| crystal | space group | functional | remark | mixing energy relative to RbLi2AsCl6 and RbNa2AsCl6 in the R-3 structure [meV per atom] |
|---|---|---|---|---|
| RbNaLiAsCl6 | R3 | LAK | doubtful: it includes the strain energy of another functional's geometry | 2.880 |